According to HSE, an added Al atom (bonded to 3 N at 1.84 to 1.91 Å; 2.1 Å into the amorphous Si3N4 from the interface) at a Si dangling bond (backed by three N) with Al in place of the Si (charge -1; spin moment 1 μB; 2.1 Å into the amorphous Si3N4 from the interface) in a stack of SiO2-on-Si3N4 structure (remark: one small model of the interface) has an aluminum partial atomic charge (IAO scheme, ground state) of 0.70 e.